First-principles data

According to PET-OMat-S (machine-learned potential), PtPdS4 (P2/m) (remark: doubtful: it includes the strain energy of another functional's geometry) has an energy of formation of -0.27 eV per atom.
According to PBEsol, Hg2PF (R3m) (at 3 GPa) has a density of states within about 0.2 eV of the Fermi level of 0.171 states/eV per atom.
According to HSE06@PBE, MgCdZn2O4 (Pm) (+3.6% uniaxial strain parallel to [010]) has a computed smallest direct gap of 2.305 eV.
According to LDA, ordered Mg0.5Zn0.5Se (R3m) has a mean electron mass of 0.12 electron masses.
At the MACE-MPA-0 (machine-learned potential) level, HfN (P63/mmc) (+3.6% uniaxial strain along [0001]) shows a lowest optical phonon at the zone centre (negative if imaginary) of 107.5 cm⁻¹.
At the GW (G₀W₀@PBE) level, LiNbF6 (R-3) shows a computed band gap of 9.61 eV.
According to SevenNet-l3i5 (machine-learned potential), Pd2NiPtGe4 (Pm) (+3% biaxial strain parallel to (100)) has an energy relative to the unstrained cell of 9.622 meV/atom and a mean in-plane stress, positive in tension of 3.258 GPa.
According to PBEsol, SrTiO3 (P63/mmc) (+1.2% biaxial strain in the (0001) plane) has a strain normal to the (0001) plane of -0.720 %.
At the LDA level, SrAl2HfO6 (P4/mmm) (remark: doubtful: it includes the strain energy of another functional's geometry) shows an energy of formation of -3.30 eV per atom.
At the PET-OMat-S (machine-learned potential) level, Co3Cu (P-3m1) shows a shear modulus (Hill average) of 76.95 GPa, a Young's modulus (Hill average) of 199.7 GPa, an elastic constant C11 of 283.9 GPa, an elastic constant C12 of 126.1 GPa, an elastic constant C13 of 87.38 GPa and an elastic constant C33 of 310.2 GPa.
According to rigid-ion Morse (force field), Mg5ZnO6 (Cmmm) (-0.5% biaxial strain parallel to (001)) has a volume of 9.4 Å³ per atom.
According to PBE, a sheet of AsSbSeTe2 has an electron affinity of 4.28 eV.
At the PBE level, MnRu3 (P4/mmm) shows an energy of formation of 0.05 eV per atom.
At the LDA level, Cs2LiSbI6 (Fm-3m) (+1.5% biaxial strain parallel to (001)) shows a computed band gap of 1.56 eV.
According to PET-OMAD-S (machine-learned potential), Ta2Nb2VN5 (Imm2) has a volume of 10.2 Å³ per atom.
According to HSE06@PBE, ordered MoSe0.5Te1.5 (P3m1) (-0.75% biaxial strain parallel to (0001)) has a computed smallest direct gap of 1.521 eV.